Calculated properties

Crystal	Space group	Method	Result
Ga24NbB7N32	P1, triclinic	HSE06 with spin-orbit coupling	proportion of Rashba-type spin texture at the CB edge calculated with HSE06 0.00 %; ΔE_valley (VBM, HSE06) 0.000 meV; HSE06+SOC band gap indirectness (E_dir − E_g) 0.11 eV
PdInSn	Cmce, orthorhombic	r²SCAN	formation enthalpy -0.42 eV per atom
ZnSeO3	Pnma, orthorhombic	HSE06	computed minimum direct energy gap 5.40 eV; computed E_g^SOC 5.19 eV
Hf2W3Al(21-31) surface	R-3m, rhombohedral	r²SCAN	specific surface energy 2.78 J/m^2
Cs11La13N2Se3S20	Pm, monoclinic	HSE06	computed energy band gap 1.90 eV
Be6BN4	P-3m1, trigonal	r²SCAN	formation enthalpy -0.85 eV per atom
KTcN2	Cmce, orthorhombic	r2SCAN+rVV10	ρ 3.85 g/cm^3; energy of cohesion 4.62 eV per atom; DOS at the Fermi level 0.125 per eV per atom
Sc3Cu5	P4/mmm	PBEsol	net spin moment 0.00 μ_B/atom